Al3GaTeSeS2 (#6) was studied in HSE06, where its electron effective mass m* equals 0.57 m_e.
Within r2SCAN-L, the (110) surface of PaO2 (Fm-3m) (9.5 Å film) is found to have a WF of 2.13 eV.
A Si dopant on an Al site (Si_Al) (next to 1 Ni and 7 Ru) in Ru6NiAl7 (#148) (1 of 14 replaced) was studied in r2SCAN+SOC (remark: doubtful: it includes the strain energy of another functional's geometry), where its substitutional energy equals -0.34 eV.
A C dopant on a N site (C_N) (site 1 of 4) in ZrTi6N7 (#139) (dopant: C, 7.14%) was studied in BEEF-vdW, where its DOS within ~0.4 eV of E_F equals 0.433 states/eV per atom.
Within HSE06, Ta4V9 (R-3m) is found to have a DOS within ~0.4 eV of E_F of 0.756 states/eV per atom.
Within PBEsol, an Y5CN4(11-20) slab (#166) (6.9-Å-thick slab) is found to have an avg. NN distance r_NN of 2.242 Å, a film thickness t from the outermost nuclear positions of 5.154 Å and a shortest interatomic distance of 2.215 Å.
The (100) surface of CsAgCdTe2 (I-4m2) (6.8 Å film) was studied in r²SCAN, where its ionisation energy equals 3.74 eV.
Within HSE06, the (111) surface of PdIn2 (Fm-3m) (11.0 Å film) (remark: doubtful: it includes the strain energy of another functional's geometry) is found to have a surface energy γ of 0.83 J/m².
A sheet of Ge2SeTe (under +0.75% of biaxial strain in its plane) was studied in HSE06, where its calculated largest E_g near the Fermi energy equals 1.000 eV and its calculated E_LUMO − E_HOMO equals 1.000 eV.
Mn2FePtNiPd7 (#8) was studied in r2SCAN+rVV10 (remark: doubtful: it includes the strain energy of another functional's geometry), where its formation energy from the elements equals -0.31 eV atom⁻¹.
Within rev-vdW-DF2, WCo2Ni (#139) is found to have an atomic volume of 11.5 A^3/atom.
Within r²SCAN, BaMg2AuSi (Fmm2) is found to have a DOS within ~0.4 eV of E_F of 0.399 states/eV per atom.